DFT results

Crystal & Symmetry & Method & Result \\
\hline
tetragonal SrIrPdAl2 & No. 129 & DFT (r2SCAN) & quadrupole coupling size (Pd) 134 MHz; highest NQR line (Pd) 40.2 MHz \\
monoclinic Sr2PdGaN & No. 11 & DFT (r2SCAN) & quadrupole coupling size (N) 1.06 MHz; highest NQR line (N) 0.904 MHz \\
Rh4Zn2SnGe & P4/mmm & DFT (r2SCAN) & quadrupole coupling size (Ge) 7.77 MHz; highest NQR line (Ge) 1.29 MHz \\
tetragonal Ta2Fe6B & No. 139 & DFT (r2SCAN) & quadrupole coupling size (B) 0.149 MHz; highest NQR line (B) 0.075 MHz \\
orthorhombic Ga2GeO4 & No. 40 & DFT (r2SCAN) & quadrupole coupling size (Ge) 86.3 MHz; highest NQR line (Ge) 14.3 MHz \\
tetragonal Nb2CrB2 & No. 127 & DFT (r2SCAN) & quadrupole coupling size (Cr) 3.95 MHz; highest NQR line (Cr) 1.97 MHz; field gradient Vzz (B) 0.04 ×10²¹ V/m²; field gradient's asymmetry (B) 0.58; quadrupole coupling size (B) 0.041 MHz; highest NQR line (B) 0.022 MHz \\
orthorhombic NiIrVS4 & No. 74 & DFT (r2SCAN) & quadrupole coupling size (V) 3.77 MHz; highest NQR line (V) 0.721 MHz \\
Ta3V3Sn2 & R32 & DFT (r2SCAN) & quadrupole coupling size (V) 3.80 MHz; highest NQR line (V) 0.808 MHz; field gradient Vzz (Sn) 1.06 ×10²¹ V/m²; field gradient's asymmetry (Sn) 0.31 \\